Computed values

Compound & Case & Functional & Remark & Log10 of the uptake rate on H-terminated SiGe over that on HfO2 (150 °C) & Log10 of the uptake rate on H-terminated SiGe over that on HfO2 (250 °C) \\
\hline
Si0.5Ge0.5(100)-(2×1), with one H on each dimer atom versus amorphous HfO2 with 6.7 OH per nm² & initial uptake of tetrakis(dimethylamido)hafnium after the inhibitor (dimethylamino)trimethylsilane (100 Pa; a layer with a one-molecule gap in each cell wherever it stays), precursor at 10 Pa & transition-state theory on rev-vdW-DF2//r2SCAN+rVV10 (no better than guessing on published processes) & this method missed its lab check on sticking probabilities; first steps on ideal surfaces, not a film's selectivity; one patch of a glass that a learned potential made; this approach missed its lab check on selectivity; uptake on H-terminated SiGe may be too low; uptake on HfO2 is rough & 0.1 & 0.6 \\